Relaxed structures from a DFT study of the reaction HCOOH* → COOH* + H* on Ru(10-15) precovered with 2.2 tmm per nm²

They can include metastable forms and reference structures, such as a clean host or a free molecule. Learned potentials proposed many of the starting structures, and made any amorphous part.

A slab (C12H18Ru80), relaxed in rev-vdW-DF2 with the first 40 atoms held:
110
Lattice="12.5651 0 0 -1.1695 10.7792 0 0 0 25" pbc="T T F"
Ru 6.883 0.747 6
Ru 6.591 3.442 6
Ru 6.299 6.136 6
Ru 6.006 8.831 6
Ru 0.308 0.034 6.134
Ru 0.016 2.728 6.134
Ru -0.276 5.423 6.134
Ru -0.569 8.118 6.134
Ru 4.544 1.856 6.803
Ru 4.252 4.551 6.803
Ru 3.96 7.246 6.803
Ru 3.667 9.941 6.803
Ru 10.535 1.143 6.937
Ru 10.242 3.838 6.937
Ru 9.95 6.533 6.937
Ru 9.657 9.227 6.937
Ru 2.498 0.271 7.607
Ru 2.205 2.966 7.607
Ru 1.913 5.661 7.607
Ru 1.621 8.355 7.607
Ru 8.196 2.252 7.741
Ru 7.903 4.947 7.741
Ru 7.611 7.642 7.741
Ru 7.318 10.337 7.741
Ru 0.159 1.381 8.411
Ru -0.134 4.075 8.411
Ru -0.426 6.77 8.411
Ru -0.718 9.465 8.411
Ru 6.149 0.667 8.544
Ru 5.857 3.362 8.544
Ru 5.564 6.057 8.544
Ru 5.272 8.752 8.544
Ru 10.385 2.49 9.214
Ru 10.092 5.185 9.214
Ru 9.8 7.88 9.214
Ru 9.508 10.574 9.214
Ru 3.81 1.777 9.348
Ru 3.518 4.471 9.348
Ru 3.225 7.166 9.348
Ru 2.933 9.861 9.348
Ru 8.334 0.899 10.022
Ru 8.067 3.611 10.02
Ru 7.789 6.281 10.027
Ru 7.468 8.989 10.012
Ru 1.771 0.192 10.118
Ru 1.47 2.891 10.111
Ru 1.187 5.589 10.124
Ru 0.876 8.276 10.112
Ru 6.002 2.01 10.793
Ru 5.709 4.71 10.792
Ru 5.422 7.403 10.793
Ru 5.125 10.102 10.769
Ru 11.976 1.311 10.94
Ru 11.677 3.995 10.938
Ru 11.096 9.38 10.94
Ru 11.385 6.686 10.969
Ru 3.93 0.431 11.607
Ru 3.631 3.115 11.63
Ru 3.347 5.812 11.65
Ru 3.043 8.512 11.629
Ru 9.662 2.38 11.671
Ru 9.033 7.808 11.729
Ru 8.769 10.496 11.702
Ru 9.32 5.072 11.876
Ru 1.577 1.521 12.324
Ru 1.288 4.259 12.334
Ru 1.031 6.911 12.332
Ru 0.722 9.65 12.316
Ru 7.533 0.793 12.544
Ru 7.272 3.518 12.482
Ru 6.936 6.24 12.466
Ru 6.662 8.882 12.461
Ru 11.952 2.67 13.103
Ru 11.68 5.363 13.148
Ru 11.073 10.77 13.121
Ru 4.996 4.657 13.22
Ru 4.715 7.31 13.222
Ru 11.299 8.089 13.173
Ru 5.21 1.959 13.264
Ru 4.339 9.961 13.254
C 9.022 4.54 14.021
H 8.249 3.729 14.247
H 8.636 5.455 14.499
C 10.322 4.139 14.647
H 8.819 8.828 14.581
C 7.873 0.738 14.704
H 9.98 1.988 14.71
C 10.741 2.761 14.8
C 9.761 8.307 14.772
H 8.318 1.69 15.005
H 7.343 10.66 14.953
C 6.487 0.618 15.133
C 11.152 5.161 15.219
H 9.623 7.309 15.184
C -0.415 8.431 15.185
C 10.885 9.111 15.17
C 10.771 10.565 15.199
C 5.72 1.832 15.322
H 0.488 9.035 15.313
C 4.752 10.088 15.343
H 10.941 0.149 15.471
H 11.441 2.589 15.633
H 6.296 2.708 15.648
H 10.672 6.055 15.61
H -0.347 7.427 15.603
H 0.178 0.312 15.731
H 5.453 9.307 15.657
H 12.002 4.817 15.82
H 4.764 1.722 15.854
H 3.784 10.051 15.861
